DFT results

According to r2SCAN+rVV10, orthorhombic Ag3Sn(100) on an orthorhombic YCuS2(100) substrate has a shortest nearest-neighbor distance across the interface of 2.49 angstrom and an interface dipole (ID) of 0.07 eV.

At the r2SCAN+rVV10 with HSE06 band edges level, P4/mmm CoPt(100) on P42/nmc HfO2(100) (remark: this method failed a lab check: a barrier's change between two metals on one substrate) shows an n-type Schottky barrier of 2.41 eV and a p-type Schottky barrier of 3.89 eV.

According to r2SCAN+rVV10 with HSE06 band edges, Pbca PdSe2(001) on I4/mmm BaO2(001) has a valence band offset of PdSe2 with respect to BaO2 of 0.95 eV.

According to r2SCAN+rVV10, trigonal Zr5Te6(11-20) on a hexagonal AuSn(10-11) substrate has a W_sep of 1.56 J/m2, a shortest nearest-neighbor distance across the interface of 2.73 angstrom and a Φ(Zr5Te6) − Φ(AuSn) of -0.94 eV.

At the r2SCAN+rVV10 level, C15 YRh2(100) on a pyrochlore Bi2Ru2O7(100) substrate shows a W_sep of 4.21 J/m2, a shortest nearest-neighbor distance across the interface of 2.12 angstrom and a Φ(YRh2) − Φ(Bi2Ru2O7) of -1.78 eV.

According to a dielectric-dependent hybrid+SOC, LaSc0.5In0.5O3/BaZr0.5Hf0.5O3 grown on LaSc0.5In0.5O3(001) (remark: this method failed a lab check: barrier for electrons) has a conduction band offset of BaZr0.5Hf0.5O3 with respect to LaSc0.5In0.5O3 of -1.374 eV.

At the r2SCAN+rVV10 with HSE06 band edges level, ZrSSe on PtSeS (remark: this method failed a lab check: barrier for holes) shows a valence band offset of PtSeS with respect to ZrSSe of -0.388 eV.

At the r2SCAN+rVV10 with HSE06 band edges level, a c-BN(111)B/rhombohedral KLaS2(0001) heterostructure shows a valence band offset of BN with respect to KLaS2 of 1.22 eV and a conduction band offset of BN with respect to KLaS2 of 3.57 eV.

At the r²SCAN level, a PdTe/ZnS(110) stack shows an interfacial energy of 0.85 J/m2.

According to r2SCAN+rVV10 with HSE06 band edges, a cubic LuS(100)/rhombohedral BaGeF6(01-12) stack (remark: this method failed a lab check: a barrier's change between two metals on one substrate) has an n-type Schottky barrier of 0.55 eV and a p-type Schottky barrier of 8.00 eV.

At the r2SCAN+rVV10 level, tetragonal LaOF(001) on a cubic TaN(100) substrate (remark: this method missed its lab check) shows a bulk static ε_zz of the film material (z along the film normal) of 10.7 and a surface-normal component of the film material's bulk electronic dielectric tensor of 3.15.

According to r2SCAN with HSE06 band edges, a crystalline WZrN2/a-HfO2 stack, with 4.5 interfacial O atoms per nm² (remark: a learned potential made the glass; doubtful) has a p-type Schottky barrier of 3.524 eV.

At the r2SCAN+rVV10 with HSE06 band edges level, an orthorhombic LaInO3(100)/γ-Bi2MoO6(100) heterostructure shows a valence band offset of LaInO3 with respect to Bi2MoO6 of 0.13 eV and a conduction band offset of LaInO3 with respect to Bi2MoO6 of 1.44 eV.

According to r2SCAN+rVV10, R-3m Y2C(0001) on Fm-3m ZrO2(111) has a shortest nearest-neighbor distance across the interface of 2.59 angstrom and an interface dipole (ID) of 0.79 eV.

At the r2SCAN+rVV10 with dielectric-dependent hybrid r2SCAN band edges level, P-4m2 InGaSb2(112) [zincblende (110)] on P-4m2 CdZnTe2(112) [zincblende (110)], fit 2 (remark: not checked against measurements) shows a valence band offset of InGaSb2 with respect to CdZnTe2 of 0.93 eV and a conduction band offset of InGaSb2 with respect to CdZnTe2 of -0.83 eV.

According to r2SCAN with hybrid band edges, the interface between a-Dy0.8Mg0.2O1.4 and GaN (remark: a learned potential made the glass; this method failed a lab check: barrier for electrons; 4f levels left out) has a conduction band offset of Dy0.8Mg0.2O1.4 with respect to GaN of 1.329 eV.